{"formula": "zb-AlN:Mg,Ge with Mg on 12.5% and Ge on 12.5% of cation sites", "case": "fully relaxed Al36Mg6Ge6N48 supercell, one special quasi-random structure", "xc": "r²SCAN+rVV10", "remark": "the same calculation in HSE06 missed its lab check", "computed band gap (counting any defect levels) [eV]": 2.99}